Computed values

At the r2SCAN+D3(BJ) level, a substitutional Au impurity at the Si site in orthorhombic magnesium silicon nitride (space group Pna2<sub>1</sub>) (doped with 12.5% gold) shows a M<sub>tot</sub> per cell of 3 Bohr magnetons and a highest spin magnetic moment among all atomic sites of 0.745 Bohr magnetons.
At the LDA level, a MgZn<sub>2</sub>SSe<sub>2</sub>(11-20) slab (space group P3m1) (d<sub>slab</sub> = 4.0 Å) shows an E<sub>vac</sub> − E<sub>VBM</sub> of 6.21 eV.